First-principles data

## freestanding anatase-phase (I41/amd) TiO₂ nanosheet with (112) faces and 6 cation layers, H₂O adsorbed on both faces, 1 per 29 Å² on each
HSE06 on r2SCAN+rVV10 geometries results
remark: this method missed its lab check; sensitive to the arrangement of H; the k-mesh can miss a band edge
bulk-referenced ionization potential (average of the two surfaces): 8.10 eV

## unsupported 5-cation-layer Hf₀.₅Zr₀.₅O₂ (101) slab cleaved from the tetragonal P42/nmc phase, indexing cell 3.6 × 3.6 × 5.2 Å, alternate-plane Hf/Zr order, adsorbate per face: 4 O as peroxide per 45 Å²
one-shot HSE06 on r2SCAN+rVV10 orbitals and geometries results
remark: this method missed its lab check; it may have no barrier to the lower form; only metastable; the k-mesh can miss a band edge
ionisation energy from the bulk band edge (face with the higher vacuum level): 8.98 eV
ionization energy (IE) from the bulk VBM to the lower of the two faces' vacuum levels: 8.52 eV

## free-standing (110) slab of polar orthorhombic (Pca21) HfO₂ with 8 cation layers, polar c axis, 1 O adsorbed as peroxide per 36 Å² cell on each surface
r2SCAN+rVV10 results
remark: the same calculation in HSE06 missed its lab check; the k-mesh can miss a band edge
ionisation energy from the bulk band edge (face with the higher vacuum level): 8.56 eV
ionization energy (IE) from the bulk VBM to the lower of the two faces' vacuum levels: 6.73 eV

## unsupported 3-cation-layer ZrO₂ (112) slab cleaved from the tetragonal P42/nmc phase, Miller indices referred to a 3.6 × 3.6 × 5.2 Å cell, clean surface, symmetry-constrained
HSE06 on r2SCAN+rVV10 geometries results
remark: not checked against measurements; keeps its phase only while its symmetry is held; the k-mesh can miss a band edge
average ionization potential of the two surfaces: 6.61 eV
E_vac − E_CBM averaged over both faces: 1.77 eV
calculated energy gap (counting any surface states): 4.84 eV